Computed values

Q: What does HISS give for a (100) film of InPd₇ (≈8 Å thick, In → Mg substitution at the outermost In sites)?
A: The DOS near EF (about ±0.2 eV) is 0.567 states/eV per atom.

Task: estimate the GGA-PBEsol result for a neutral magnesium-site vacancy (v_Mg) in rhombohedral HfMgO₆V₂ (space group R3, no. 146) (periodic cell with 40 atoms).
Answer: total spin magnetic moment of the cell 14 μB and largest local magnetic moment (spin contribution) 1.570 μB

Q: What does rev-vdW-DF2 give for La2PdGe2 (space group C2/m)?
A: The DOS near EF (about ±0.4 eV) is 0.637 states/eV per atom.

Q: What does r2SCAN+rVV10 give for tetragonal NiRu₂Y₃ (space group P4/mmm, no. 123)?
A: The cell volume per atom is 19 A^3/atom.

Task: estimate the GGA-PBEsol result for orthorhombic CrF₇Na₂Pd (space group Imma, no. 74).
Answer: cell volume per atom 13 A^3/atom

Q: What does DFT-LDA give for Au substituting for Se (site 2 of 2) in GaSe (space group P-6m2) (1 in 16) (remark: doubtful: it includes the strain energy of another functional's geometry)?
A: The ΔE_sub is 2.3 eV.

Task: estimate the HSE06 hybrid DFT result for In substituting for Al (site 2 of 3) in Ti2Cu3Al3 (space group Pmmm) (1 in 12).
Answer: DOS near EF (about ±0.4 eV) 0.541 states/eV per atom

Task: estimate the HSE06 hybrid DFT result for a neutral Hf-on-Pt antisite (site 1 of 3) in Ca2HfPt4Ga3 (space group P-4m2) (30-atom cell).
Answer: DOS near EF (about ±0.4 eV) 0.444 states/eV per atom